## monoclinic ZrO2 in P21/c, Tc on Zr's site, net spin 0 μB at charge +3 and 1 μB at charge +2
HSE06 results
mass-weighted displacement ΔQ between the charge states (+3/+2): 1.98 amu^½ Å
largest displacement of an atom between the charge states (+3/+2): 0.17 Å

## beta-silicon nitride in P6₃/m, interstitial oxygen neighboring interstitial oxygen, total magnetic moment 0 μB for q = -2 and 1 μB for q = -3, metastable configuration at q = -2
r2SCAN results
remark: one charge is never the lowest (negative U); the pair isn't bound at some charges
mass-weighted displacement ΔQ between the charge states (-2/-3): 3.88 amu^½ Å
largest displacement of an atom between the charge states (-2/-3): 0.50 Å

## rutile GeO2 in P42/mnm, Ta on Ge's site, net spin 0 μB at charge +1 and 1 μB at charge 0
r2SCAN results
remark: one charge would lose its carrier to a band
mass-weighted displacement ΔQ between the charge states (+1/0): 0.98 amu^½ Å
largest displacement of an atom between the charge states (+1/0): 0.06 Å

## ordered Hf₀.₅Zr₀.₅O₂ in Pc, lanthanum substituting for hafnium, total spin moment of 1 μB in the 0 charge state and 0 μB in the -1 charge state
HSE06 results
remark: the same atoms are lower as another defect
mass-weighted displacement ΔQ between the charge states (0/-1): 3.19 amu^½ Å
largest displacement of an atom between the charge states (0/-1): 0.23 Å

## GaN (gallium(III) nitride), nitrogen vacancy neighboring iron substituting for gallium, total magnetic moment 5 μB for q = +3 and 4 μB for q = +2, metastable configuration at q = +3
HISS results
mass-weighted displacement ΔQ between the charge states (+3/+2): 1.19 amu^½ Å
largest displacement of an atom between the charge states (+3/+2): 0.06 Å

## corundum (aluminum oxide), lithium substituting for aluminum, total spin moment of 1 μB in the -1 charge state and 0 μB in the -2 charge state
DD-r2SCAN results
mass-weighted displacement ΔQ between the charge states (-1/-2): 1.64 amu^½ Å
largest displacement of an atom between the charge states (-1/-2): 0.18 Å

## interstitial O near the interface of Hf0.5Zr0.5O2/SiO2 on Si(001), 1.9 Å into the amorphous Hf0.5Zr0.5O2 from interface 3, the second interface of SiO2 with Hf0.5Zr0.5O2, bonded to 1 Hf + 1 O + 1 Zr at charge 0, bonded to 1 Hf + 1 Zr at charge -2
HSE06 results
remark: one site in one model; one charge is only metastable; includes a wider rearrangement of the stack; the defect moves or rebonds away from this site; not converged with the cell's size; its depth differs with its charge; this method missed its lab check; includes rebonding
mass-weighted displacement ΔQ between the charge states (0/-2): 18.6 amu^½ Å

## AlN (aluminum nitride), interstitial hydrogen neighboring scandium substituting for aluminum, total magnetic moment 0 μB for q = +1 and 1 μB for q = 0, metastable configuration at q = +1
HISS results
remark: one charge is never the lowest (negative U)
mass-weighted displacement ΔQ between the charge states (+1/0): 2.42 amu^½ Å
largest displacement of an atom between the charge states (+1/0): 0.98 Å

## rhombohedral LAO in R-3c, lanthanum vacancy, total spin moment of 5 μB in the +2 charge state and 4 μB in the +1 charge state
HISS results
mass-weighted displacement ΔQ between the charge states (+2/+1): 3.41 amu^½ Å
largest displacement of an atom between the charge states (+2/+1): 0.25 Å

## zircon-type hafnium orthosilicate, manganese substituting for hafnium, total spin moment of 4 μB in the +1 charge state and 3 μB in the 0 charge state
HISS results
remark: the spin is unsure
mass-weighted displacement ΔQ between the charge states (+1/0): 2.78 amu^½ Å
largest displacement of an atom between the charge states (+1/0): 0.16 Å

## monoclinic hafnia, interstitial hydrogen neighboring calcium substituting for hafnium, total spin moment of 1 μB in the 0 charge state and 0 μB in the -1 charge state
DD-r2SCAN results
remark: one charge is never the lowest (negative U)
mass-weighted displacement ΔQ between the charge states (0/-1): 3.58 amu^½ Å
largest displacement of an atom between the charge states (0/-1): 0.26 Å

## interstitial H near the interface of SiO2 on 4H-SiC(1-100), 5.6 Å into the 4H-SiC from interface 2, bonded to 1 C at charge +1, bonded to 4 Si at charge -1
HSE06 results
remark: one site in one model; this method missed its lab check; includes rebonding
mass-weighted displacement ΔQ between the charge states (+1/-1): 4.6 amu^½ Å